compound  space group  method  remark  energy of mixing from KSbO3 and KBiO3 in the R-3 structure [meV/atom]
K2BiSbO6  R3  PBE+D3(BJ)  doubtful: it includes the strain energy of another functional's geometry  2.3